First-principles data

According to r2SCAN+D3(BJ), PtIn2GeO6 (R3) (+3.6% uniaxial strain along [0001]) has a calculated energy gap of 0.00 eV.
At the HSE06 level, Ge2Sn2TeSSe2 (Cm, monoclinic) (at p = 2 GPa) shows a calculated energy gap of 0.56 eV.
According to B3LYP, Hg4Zn2S3Te3 (P3m1, trigonal) (at p = 1.5 GPa) has a calculated energy gap of 0.60 eV.
At the mBEEF level, dimorphite (As4S3) (Pnma, orthorhombic) (ε_biax = -0.5% in the (001) plane) shows a calculated energy gap of 2.55 eV.